compound; space group; system; functional; result
half-Heusler BiCuMg; -; -; DFT (r2SCAN); average DOS within approximately ±0.2 eV of the Fermi level 0.149 states/eV per atom
AlTi2C MAX phase; -; +3% biaxial strain in the (0001) plane; WC; average DOS within approximately ±0.2 eV of the Fermi level 0.330 states/eV per atom
TiTaC2; P4/mmm, #123; -; DFT (r2SCAN); "average DOS within approximately ±0.2 eV of the Fermi level 0.282 states/eV per atom; mean carrier speed at the Fermi energy 7.265 10⁵ m/s"
L21 AlRu2Nb; -; at 12 GPa; DFT-PBEsol; "average DOS within approximately ±0.2 eV of the Fermi level 0.092 states/eV per atom; shear modulus (VRH average) 142.1 GPa; Young's modulus E in the Hill approximation 368.6 GPa; elastic tensor component C11 501.6 GPa; elastic tensor component C12 202.5 GPa; elastic tensor component C44 137.4 GPa"
hcp La; P63/mmc; at 4 GPa; DFT-PBE; "average DOS within approximately ±0.2 eV of the Fermi level 1.745 states/eV per atom; mean carrier speed at the Fermi energy 3.561 10⁵ m/s"
NbTiMo2; Cmmm; on the lattice of NbWMo2; AM05; "average DOS within approximately ±0.2 eV of the Fermi level 1.092 states/eV per atom; mean carrier speed at the Fermi energy 3.961 10⁵ m/s"
hexagonal SnPt; -; at 6 GPa; DFT (LDA); "average DOS within approximately ±0.2 eV of the Fermi level 0.339 states/eV per atom; mean carrier speed at the Fermi energy 10.15 10⁵ m/s"
NbZrN2; P-6m2, #187; -; DFT (r2SCAN); "average DOS within approximately ±0.2 eV of the Fermi level 0.375 states/eV per atom; mean carrier speed at the Fermi energy 4.248 10⁵ m/s; Drude plasma energy ħω_p averaged over directions 4.156 eV; intraband plasma energy for polarisation parallel to the basal plane 3.441 eV; Drude plasma energy ħω_p along the c axis 5.305 eV; ⟨ρλ⟩ (orientational average) 13.47 10⁻¹⁶ Ω m²"